1. RbKFe2Se4 (C2): r2SCAN+rVV10 calculated band-gap energy 1.07 eV
2. Ta4Pt5Ge5 (tantalum platinum germanide) (I-4): HSE06 calculated band-gap energy 1.67 eV